formula	symmetry	system	theory	density of states within about 0.4 eV of the Fermi level [states/eV per atom]	spin polarisation near the Fermi level [%]	net spin moment of the cell [μB]	largest spin moment on one atom [μB]
NbCo$_{4}$Ni	F$\bar{4}$3m, no. 216	neutral niobium vacancy defect, 24-atom cell	DFT-HSE06	0.454	-33.49	30.66	2.119